Computed values

Q: What does PBEsol give for a (0001)-oriented surface of hcp Rh (space group P6_3/mmc, No. 194) (8.7 Å film)?
A: The work function is 5.4 eV.
Experiment gives Rh (Fm-3m) a work function of 4.98 eV (thermionic).

Task: estimate the RPBE result for a (100)-oriented surface of titanium silicide (TiSi) (space group Cmmm, No. 65) (7.3 Å film).
Answer: work function 3.8 eV

Task: estimate the LDA result for an isolated sheet of TaSSe (space group P6_3mc, No. 186) (3 layers) (remark: doubtful).
Answer: work function 6.0 eV

Task: estimate the PBE result for a (11-20)-oriented surface of AlTaCSi (space group R3m, No. 160) (9.2 Å film).
Answer: work function 4.1 eV

Q: What does vdW-DF2 give for a sheet of TiS2 (space group P-3m1) (2 layers)?
A: The work function is 6.0 eV.

Q: What does PBEsol give for a slab cut parallel to the (111) plane of Au-Cu compound Au3Cu (about 9 Å thick, with Hg for the outermost Au)?
A: The work function is 4.5 eV.

Task: estimate the WC result for a (100)-oriented surface of Si5C (space group Imm2, No. 44) (7.1 Å film).
Answer: work function 4.8 eV

Q: What does AM05 give for a (010)-oriented surface of Fe-Co compound Fe2Co (space group Fmmm, No. 69) (4.0 Å film)?
A: The work function is 4.6 eV.

Q: What does PBE give for a slab cut parallel to the (110) plane of gallium phosphide (GaP) (about 12 Å thick, with N for the outermost P)?
A: The work function is 4.9 eV.

Task: estimate the r2SCAN+rVV10 result for the (110) surface of Li2AgSn (space group F-43m) (9.3 Å film).
Answer: work function 4.3 eV

Task: estimate the RPBE result for a (0001)-oriented surface of dhcp Ag (7.0 Å film).
Answer: work function 4.4 eV
In experiments on Ag (Fm-3m), the work function is 4.46 eV (average value).

Task: estimate the PBE result for a (100)-oriented surface of monoclinic CoGe (space group C2/m, No. 12) (17.4 Å film).
Answer: work function 4.5 eV

Q: What does PBE+D3(BJ) give for a sheet of MoReS2Te2 (space group Cm) (1 layer) (remark: doubtful)?
A: The work function is 4.0 eV.

Task: estimate the PBEsol result for a (110)-oriented surface of ordered TiGa0.5Al0.5 (space group Pmmm, No. 47) (6.9 Å film).
Answer: work function 4.4 eV

Task: estimate the LDA result for the (010) surface of Pd2GeSi (space group Pmc21) (12.6 Å film).
Answer: work function 4.6 eV

Task: estimate the r2SCAN result for a (11-20)-oriented surface of Ti-Al compound TiAl (space group P-6m2, No. 187) (8.5 Å film).
Answer: work function 3.4 eV